First-principles data

formula & space group & case & method & remark & result \\
\hline
Nb-doped MgZnO$_2$ (Pmc2₁) with 3.12% of the Mg sites replaced by Nb (6.6×10²⁰ cm⁻³) & - & ordered alloy, neutral dopants in a periodic supercell, undoped r2SCAN lattice parameters, without SOC & LAK on r2SCAN geometries & not checked against measurements & niobium character of the conduction band edge 1.3 %; CBM spin splitting (minority − majority) 0.025 eV \\
silanol-terminated SiO$_2$(101) in the α-cristobalite structure, α$_{OH}$ = 4.9 OH/nm² (single silanols only) & - & reaction O-AlMeCl* + OH → O-AlCl(OH)* + Me (ligand's substitution by a radical; following O-H* + AlMe2Cl → O-AlMeCl* + CH4; the grafted Al is bonded to one O and one OH of the surface), in-plane supercell area 1.63 nm² & r2SCAN+rVV10 & not checked against measurements; the surface has already gained unpaired spins & adsorption energy prior to reaction, negative for binding -1.61 eV \\
a single S adatom on Zn(0001) & - & - & transition-state theory on PBEsol with r2SCAN+rVV10's prefactor & the same calculation in r2SCAN+rVV10 missed its lab check on barriers & single-path hopping rate in the most favourable direction at 25 °C 8.2e+06 s⁻¹; single-path hopping rate in the most favourable direction at 100 °C 1.3e+08 s⁻¹; single-path hopping rate in the most favourable direction at 250 °C 2.8e+09 s⁻¹; single-path hopping rate in the most favourable direction at 400 °C 1.6e+10 s⁻¹ \\
HfSiO4 & I41/amd & interstitial In, in the lowest form on its migration path & DFT-r2SCAN & a rival form or path lies close; not checked against measurements & minimum eigenvalue of the elastic dipole tensor P(q = +1), electron chemical potential at the VBM (positive for a defect that expands the host) 14.7 eV; intermediate principal value of the force dipole tensor (elastic dipole, positive for dilation of the crystal) in the +1 charge state, E$_F$ at the valence band top 22.6 eV; largest elastic dipole eigenvalue at charge +1, Fermi energy at the valence-band maximum (positive if the lattice expands) 39.8 eV \\
In_Ti in a-Ru$_{50}$Ti$_{50}$ & - & sample mean, one value per site & RPBE on r2SCAN geometries & not checked against measurements; a learned potential made the glass; only 1 site gave a value & E$_{sub}$ (vs. bulk In and bulk Ti) 1.12 eV \\
RhSi & Pnma & Be migration by the interstitial mechanism, axes b < a < c & optB86b-vdW on r2SCAN geometries & not checked against measurements & in-plane migration barrier, (100) plane 1.64 eV; barrier to long-range 3D migration 1.74 eV; dissolution energy of Be at the rate-limiting saddle point (reference: bulk beryllium) 1.92 eV \\
hydrogenated amorphous silicon carbonitride (SiCN:H) with 21% H (modelled as Si46N32C26H28) & - & reaction Si-C + HCl → Si-Cl + H-C of one molecule with one Si-C bond, at one 1.92 Å bond picked as typical, with the attacked Si bonded to 1 H, 1 N and 2 C, and the leaving C to 4 Si at angles of 97°, 111° and 119° to the bond & PBE0-D3(BJ) on r2SCAN+rVV10 geometries & the glass is a bond-switching model; this glass's gap and easiest reactions may be those of defects & computed zone-center band gap of the bare supercell before adding the molecule 4.64 eV \\
amorphous In-Ga oxide (In:Ga = 1:1) & - & 36 In atoms, defect-free, quenched sample 5 & LAK on r2SCAN geometries & such values missed their lab check, which had only other elements; a learned potential made the glass & mean absolute C_Q(¹¹⁵In) (all sites) 192 MHz; mean abs(C_Q) of ¹¹⁵In (20 sites, In–O CN = 5) 191 MHz; mean abs(C_Q) of ¹¹⁵In (15 sites, In–O CN = 6) 190 MHz \\
gaseous In(PH3) & - & name: (phosphine)indium & G0W0@ωB97X-D3(BJ)//ωB97X-D3(BJ) & not checked against measurements & binding energy of the occupied level numbered 1 from the HOMO, degenerate sets counted once 5.2 eV; binding energy of the occupied level numbered 2 from the HOMO, degenerate sets counted once 9.0 eV; binding energy of the occupied level numbered 3 from the HOMO, degenerate sets counted once 9.4 eV; binding energy of the occupied level numbered 4 from the HOMO, degenerate sets counted once 12.1 eV; binding energy of the occupied level numbered 5 from the HOMO, degenerate sets counted once 12.4 eV; binding energy of the occupied level numbered 6 from the HOMO, degenerate sets counted once 14.3 eV \\
In-Ga-O in the amorphous phase (In:Ga at. ratio 3:1) & - & O atom (bonded to 3 In; to 4 In without the defect; 2.67 Å from the defect) at interstitial H (charge -1; as a hydroxyl; nearest metals In at 2.3 Å, In at 2.4 Å, In at 2.7 Å, In at 2.9 Å and In at 2.9 Å) & LAK on r2SCAN geometries & such values missed their lab check; a learned potential made the glass; metals trap two of the electrons, and in HSE06 such forms are almost never as stable as charge +1 & ¹⁷O quadrupolar coupling constant C_Q 3.35 MHz \\
Au & Fm-3m & interstitial C, in the lowest form on its migration path & DFT-r2SCAN & the same calculation in PBEsol missed its lab check & Ω$_{rel}$ 13.5 Å^3 \\
an extra N atom in amorphous Ta4N & - & in one cell, at the highest saddle of the easiest endless path, with nearby atoms Ta 1.96, Ta 2.00, Ta 2.20, Ta 2.26, Ta 2.31 Å away & DFT-r2SCAN & a learned potential made the glass; no mode is imaginary here, as the unstable one also moves the host & lowest of the three N vibrational frequencies with host atoms fixed 271 cm-1; ν$_2$ of N (fixed host, ν$_1$ ≤ ν$_2$ ≤ ν$_3$) 380 cm-1; vibration frequency of the stiffest of the three nitrogen modes in a static host 787 cm-1 \\
the gas-phase reaction MoH2Cp2 + Si(OOH)(OSiH3)3 → MoH(OOSi(OSiH3)3)Cp2 + H2 & - & second reactant: a molecular model of a hydroperoxide; surface modeled: silica & PBE0-D3(BJ)//ωB97X-D3(BJ) & not checked against measurements; another of the model's groups binds in the highest saddle, which may lie too low & enthalpy of activation at 298 K (singlet pathway, from separated reactants) 129.5 kJ/mol \\
Mo interstitial in a-Sc$_2$O$_3$ & - & net charge +3, Fermi energy at midgap, cell average over ground-state sites & DD-PBE0 on r2SCAN geometries & not checked against measurements; a learned potential made the glass & solution energy (atomic Mo reference) -6.13 eV \\
HfZrO$_4$ (hafnium zirconate) & Pc, #7 & La$_{Zr}$-W$_{Hf}$ complex, polar orthorhombic phase, Hf and Zr in alternate (001) planes, charge -1, spin 1, about C1 symmetry, nucleus: Zr with 7 O at 2.04 to 2.25 Å, 3.43 Å from the atom with the most spin & r2SCAN on HSE06 geometries & not checked against measurements; the sign means little, as η is near 1 & C$_Q$(⁹¹Zr) 14.9 MHz \\
4H-carborundum & P6$_3$mc, #186 & Sc$_{Si}$-F$_{i}$ complex, 4H polytype, charge -2, Cs symmetry, local vibrational mode: the 3rd highest of 4, mostly of atoms other than the defect's F, in a phonon gap & DFT-r2SCAN & - & fraction of the mode's kinetic energy on a C atom 2.24 Å from the defect's F atom (larger fraction of 2 such atoms) 0.32; lesser of the fractional contributions to the mode kinetic energy from the 2 C neighbours 2.24 Å away from the F of the defect 0.25; fractional contribution to the mode kinetic energy from a C atom in the neighbourhood of the defect 0.07; kinetic energy distribution (KED) fraction for one scandium atom 2.20 Å from the defect's fluorine 0.05; fraction of the mode's kinetic energy on a Si atom 1.90 Å from the defect's F atom (larger fraction of 2 such atoms) 0.04; lesser of the fractional contributions to the mode kinetic energy from the 2 Si neighbours 1.90 Å away from the F of the defect 0.03 \\
CH$_3$ on CoSi(100) with mixed Co/Si termination and an iPr-amd precoverage of 1.3 per nm² & - & 1.56 nm² cell, iPr-amd: N,N'-diisopropylacetamidinate & r2SCAN+rVV10//rev-vdW-DF2 & the same calculation in rev-vdW-DF2 missed its lab check on clean surfaces; the slab's lower magnetic state isn't used; the clean surface's cell may differ in width & shift in adsorption energy vs. the clean surface (positive if weaker) 0.11 eV \\
aqueous complexation reaction [Ga(H$_2$O)$_6$]³⁺ + C$_6$H$_{12}$NO$_4$⁻ = [Ga(C$_6$H$_{12}$NO$_4$)(H$_2$O)$_2$]²⁺ + 4 H$_2$O & - & ligand, in any protonation state: bicinate & ωB97M-V/C-PCM//B3LYP-D4 with no outer waters & the same calculation in ωB97M-V/SMD missed its lab check & log10 of the stability constant at 25 °C 32.3 \\
amorphous In-Ga-Zn-O (In:Ga:Zn = 1:3:6) & - & O atom (neighbours Ga at 1.82 Å (which has 4 O), Zn at 1.91 Å (4 O), In at 2.08 Å (4 O); 3.29 Å from the defect) at an O vacancy holding two H (charge 0; as two H on metals; the missing O was bonded to 4 Zn; nearest metals Zn at 1.8 Å, Zn at 2.1 Å, Zn at 2.4 Å, Zn at 2.8 Å and Ga at 3.4 Å) & r2SCAN ΔSCF & not checked against measurements; a learned potential made the glass & O 1s core-level shift (CLS) from the mean O binding energy in the pristine film 0.46 eV \\
Al$_3$Pt$_2$ & P$\bar{3}$m1, #164 & - & PBEsol on rescaled r2SCAN geometries & not checked against measurements & area-normalized bulk ballistic conductance G$_{bal}$/A along [0001] at 300 K 0.330 ×10¹⁵ S/m² \\
baddeleyite-type hafnium(IV) oxide & - & Lu$_{Hf}$-Cu$_{i}$ complex, net charge +2 e & DFT-r2SCAN & - & Bader charge on a single O atom at 3.1 Å from the defect centre, the lower of 2 distinct values there -1.36 e; q$_{Bader}$(O) at 3.1 Å from the defect centre (mean of 2 atoms, higher-valued of 2 distinct sets there) -1.17 e; Bader partial charge q on one hafnium atom lying 3.2 Å from the defect center 2.61 e; Bader partial charge q on one oxygen atom lying 3.3 Å from the defect center -1.36 e; Bader partial charge q on one oxygen atom lying 3.6 Å from the defect center -1.36 e; Bader partial charge q on one oxygen atom lying 4.1 Å from the defect center -1.34 e \\
a 4-atom Zn cluster on Ru(0001), with a full layer of H in fcc hollows & - & lowest heaped or upright form & r2SCAN+rVV10 & - & r$_{min}$(Zn-Zn) within the cluster 2.37 Å; distance to the nearest surface H atom 1.97 Å; net Bader charge of the cluster 1.10 e; Hirshfeld net spin population N↑ − N↓ of the cluster 0.0 μ_B; adhesion energy relative to the free cluster frozen in its supported geometry (positive = bound) 3.89 eV \\
pristine bixbyite-type In$_2$O$_3$(111) & - & C atom (bonded to 3 H and N; one of 2 alike) of intact adsorbed SiMe3(NMe2), adsorbed at a surface density of 0.56 × 10¹⁴ per cm² & r2SCAN+rVV10 & - & C-H bond distance 1.09 Å; C-N bond distance 1.48 Å; z coordinate relative to the highest non-hydrogen atom of the slab without adsorbate 1.5 Å \\
Si2N2O & Cmc21 & interstitial S, in the lowest form on its migration path & DFT-r2SCAN & not checked against measurements & relaxation volume (charge state -2, electron reservoir at the VBM) 18.1 Å^3; relaxation volume in charge state -2 with the Fermi level at the conduction band minimum -3.1 Å^3 \\
gaseous Hf(OMe)4(thf) & - & name: tetramethoxo(tetrahydrofuran)hafnium & G0W0@ωB97X-D3(BJ)//ωB97X-D3(BJ) & not checked against measurements & binding energy of the occupied level numbered 19 from the HOMO, degenerate sets counted once 19.9 eV; binding energy of the occupied level numbered 20 from the HOMO, degenerate sets counted once 20.3 eV; binding energy of the occupied level numbered 21 from the HOMO, degenerate sets counted once 21.4 eV; binding energy of the occupied level numbered 22 from the HOMO, degenerate sets counted once 24.1 eV; binding energy of the occupied level numbered 23 from the HOMO, degenerate sets counted once 25.1 eV; binding energy of the occupied level numbered 24 from the HOMO, degenerate sets counted once 29.4 eV \\
shorted MIM structure with tantalum-terminated TaN(111) plates and a (100)-oriented P42/nmc HfO$_2$ dielectric & - & single-domain abrupt model, 8 cation planes, clamped to the polar phase's lattice, pseudocubic indices, fourfold axis in-plane along the polar phase's long axis, rock-salt TaN strained to the film & PBEsol on r2SCAN+rVV10 geometries & not checked against measurements; an electrode reconstructed; an electrode reconstructed in the reference capacitor & energy difference ΔE with respect to the equivalent polar-film capacitor 112 meV per formula unit; part of the energy relative to the polar capacitor that comes from the two interfaces and the field 0.28 J/m2 \\
amorphous In-Ga-Zn-O (In:Ga:Zn = 1:4:1) & - & Zn atom (bonded to 4 O; 3.10 Å from the defect) at interstitial H (charge -1; as H on metal; nearest metals In at 1.9 Å, Ga at 1.9 Å, Zn at 2.6 Å, Ga at 2.8 Å and Zn at 3.1 Å) & HSE06 on r2SCAN geometries & such values missed their lab check; a learned potential made the glass; usually not the lowest form at this charge; includes a lasting rearrangement of the glass & zinc-67 quadrupolar coupling C_Q 16.9 MHz \\
O vacancy near the interface of amorphous SiO$_2$ on one-layer MoS$_2$ & - & 4.5 Å into the amorphous SiO2 from interface 1, total charge 0, reaction: Si-Si + a free H atom → Si• + H-Si, or a bridge of H & RPBE & one path at one site in one model; may include a change elsewhere in the stack; the start was held apart, and is no minimum; a doubtful saddle; no saddle lies above both ends; not checked against measurements & forward energy barrier 0.00 eV \\
polar orthorhombic Hf$_{0.5}$Zr$_{0.5}$O$_2$ (space group Pca2_1) with 6.25% of the cations replaced by Sc and 3.12% of the anions replaced by Cl & - & zero stress, single Hf$_{15}$Zr$_{15}$Sc$_2$O$_{62}$Cl$_2$ SQS cell, homogeneous polarization switching with polar and spacer layers interchanged & r2SCAN+rVV10 & not checked against measurements & energy barrier for polarization reversal 83.2 meV per formula unit; relative energy of the reversed state (initial state = 0, dopants not redistributed) 64.6 meV per formula unit; half of the polarisation reversal 2P_s along the c-axis 48.4 μC cm⁻² \\
Al2SbAs & P-4m2 & Mo on Al's site, an ordered alloy & DFT-HSE06 & - & luminescence band width at 300 K for capture of an electron by the defect with charge +1 0.27 eV \\
In-Zn-O in the amorphous phase (In:Zn at. ratio 1:1) & - & Zn atom (bonded to 4 O at 1.88 to 2.18 Å), pristine, quenched model 6 & r2SCAN with semicore states & such values missed their lab check; a learned potential made the glass & zinc-67 quadrupolar coupling C_Q 34.9 MHz \\
theta-aluminum(III) oxide & - & F$_{O}$-Mg$_{Al}$ complex, charge +1, spin 1/2, on the O site with 3 Al at a mean 1.83 Å and the Al site with 6 O at a mean 1.93 Å, about C1 symmetry, nucleus: O with 2 Al at 1.73 Å and 1 Mg at 1.93 Å, 2.82 Å from the atom with the most spin & DD-PBE0 on HSE06 geometries & HSE06, which gave the structure, may spread the hole too far & isotropic hyperfine parameter a for ¹⁷O -4.82 MHz; axial component of the ¹⁷O hyperfine tensor, (A∥ − A$_{iso}$)/2 -4.12 MHz; ¹⁷O NQCC 3.28 MHz; spin density integrated over the atom's Voronoi cell 0.021 electrons \\